formula; space group; system; theory; remark; result
Ni at the coincidence interface of Rh(111) with bcc Ta(110); -; one solute atom per 0.75 nm², matched at 6:5 surface cells, rotated by 19.5°, Ta strained by -0.4% and -2.4%; PBEsol; "not checked against measurements; an idealized interface, with no sites tried inside the Ta"; segregation energy at the preferred site with respect to the substitutional position in bulk Rh (negative = exothermic) -0.10 eV
MgO; -; nitrogen on the oxygen site neighboring a magnesium vacancy defect (NO–VMg), charge +1, spin 1, about Cs symmetry, nucleus: O with 6 Mg at 2.09 to 2.18 Å, 2.81 Å from the atom with the most spin, mean of 2 alike; r²SCAN on HSE06 geometries; -; "quadrupolar coupling constant χ of oxygen-17 0.58 MHz; N↑ − N↓ in the atom's Voronoi cell 0.019 electrons"
otherwise clean 2×1-reconstructed Ge(001) under an in-plane strain of −3.0%; -; "reaction SiH3* → SiH2* + H* (decomposition of an adsorbed fragment; the group's H moves to a surface Ge atom that is three or more bonds from its site, and its Si atom bonds to a surface Ge atom that is two bonds from its site) at the two atoms of one dimer (Ge-SiH3 and Ge-H), lateral cell area of 2.41 nm²"; r²SCAN+rVV10; a state with two lone dangling bonds may have a lower, spin-polarized form; "length of the newly formed H-Ge bond in the product 1.54 Å; length of the newly formed Si-Ge bond in the product 2.44 Å"
an O vacancy near the interface of orthorhombic HfO2(100) on amorphous SiO2; -; 1.8 Å into the orthorhombic HfO2 from interface 2, at a site bonded to 3 Hf, Fermi level at the VBM of orthorhombic HfO2, against O2 molecules; HISS; "one site in one model; not checked against measurements"; E_f (q = -2) 18.84 eV
Ni; Fm-3m; [010]-oriented step edge on the (100) face, no reconstruction, monolayer-high, from the (401) vicinal surface with 6.9 Å wide terraces; RPBE on rescaled PBEsol geometries; the same calculation in r2SCAN+rVV10 missed its lab check; "step formation energy E_step per unit cell along the step 314 meV; step formation energy β per unit length 88.4 meV/Å"
unmodified Cu2O (111) surface; -; ordered monolayer of the carboxylic acid C12H25NO2 (R-COOH → RCOO* + H*, R = 11-aminoundecyl, H* on a surface anion), 4.84 molecules/nm², 3 per cell; optB88-vdW on rev-vdW-DF2 geometries; "this kind of calculation missed its lab check; such changes were mostly too negative; a non-stoichiometric surface may be more stable; not every molecule is bonded to the surface; protons moved, so the layer isn't quite the equation's product; includes a rearrangement of the surface"; ΔΦ (vacuum level shift, no band bending) -2.36 eV
amorphous In-Ga-Zn oxide (In:Ga:Zn = 1:1:4); -; O atom (neighbours Ga at 1.85 Å (which has 4 O), Zn at 1.89 Å (4 O), Zn at 1.92 Å (4 O)), defect-free, quenched sample 5; r²SCAN; "not checked against measurements; a learned potential made the glass"; ΔE_B(O 1s, initial state) with respect to the pristine-film O average -0.28 eV
clean platinum (111) surface; -; ordered monolayer of the phosphonic acid C6H7O3P (R-PO(OH)2 → RPO3* + H2, R = phenyl), 5 molecules/nm², 2 per cell; optB88-vdW on rev-vdW-DF2 geometries; not checked against measurements; reaction energy per molecule relative to the uncoated surface and gas-phase molecules (negative = favorable) -0.43 eV
Cu at the Σ9 (114)[1-10] symmetric tilt grain boundary in fcc Ir; -; substituting for Ir 1.7 Å from the boundary plane, one solute atom per 1.25 nm²; r²SCAN; this method missed its lab check; E_seg relative to a substitutional site in bulk Ir (negative if bound) -0.19 eV
one adsorbed Zn atom on an Mo(100) substrate; -; -; RPBE; the same calculation in r2SCAN+rVV10 missed its lab check on metal adatoms; adatom binding energy relative to the free atom (negative = bound) -1.515 eV
reaction Al(dmap)Cl2* → Al(dmap)Cl* + Cl* on Al/Cu-terminated θ-CuAl2(101); -; dmap: 1-dimethylamino-2-propoxide; harmonic transition-state theory on optB88-vdW//rev-vdW-DF2; the same calculation in rev-vdW-DF2 missed its lab check on barriers; "log10 of the forward rate constant in s⁻¹ at 200 °C 8.6; log10 of the forward rate constant in s⁻¹ at 300 °C 9.3; log10 of the forward rate constant in s⁻¹ at 400 °C 9.8; lg(k_rev/s⁻¹) at 300 °C, site-normalised, unit coverages 8.6; common logarithm of the reaction probability per molecule striking the surface from the gas at 300 °C 0.0"
zinc blende GeSi; -; carbon on the silicon site (CSi), ordered approximant, zero net defect charge; HSE06 (partly with r²SCAN force constants) + T-matrix; "not checked against measurements; the real, disordered material conducts heat much less well"; lowest phonon resonance frequency (sharp or broad resonance) in the scattering phase shifts 4.8 THz
AuAl2; Fm-3m; Li on Al's site; PBEsol on r²SCAN geometries; not checked against measurements; solution energy of Li relative to bulk Li and bulk Al 0.20 eV
isolated slab with 8 metal-atom layers built from bulk ferroelectric Pca21 Hf0.5Zr0.5O2 in the (011) orientation; -; P ∥ c, alternating Hf/Zr planes, ε_biaxial = -1.5%, clean; r²SCAN+rVV10; "not checked against measurements; it may have no barrier to the lower form; only metastable; the k-mesh can miss a band edge"; "bulk-referenced electron affinity (positive polarization face) 0.69 eV; E_vac − E_CBM(bulk) at the negative polar face 2.73 eV"
β-Si3N4(0001) with NH2 at 6.0 × 10¹⁴ cm⁻² and NH at 6.0 × 10¹⁴ cm⁻²; -; "reaction N-H* + N-Ti(NMe2)3* → (N)2Ti(NMe2)2* + HNMe2 (later ligand exchange; following N-H* + Ti(NMe2)4 → N-Ti(NMe2)3* + HNMe2; the grafted Ti is bonded to one NH of the surface), lateral cell size 1.50 nm²"; HSE06-D3(BJ)//r²SCAN+rVV10; "not checked against measurements; may be largely strain"; "energy of the separated products relative to the initial state 0.60 eV; reaction energy to the adsorbed products, before desorption 0.20 eV; gaseous product desorption energy 0.40 eV"
Sn-doped GaP (F-43m, 6.25% of Ga sites substituted, 1.5×10²¹ cm⁻³); -; periodically repeated neutral dopants, lattice constants fixed at the undoped r2SCAN values, no SOC; HSE06 on r²SCAN geometries; "not checked against measurements; the sampled k-points may miss some valleys"; E_F − E_C (undoped host with the same number of electrons in jellium) 0.354 eV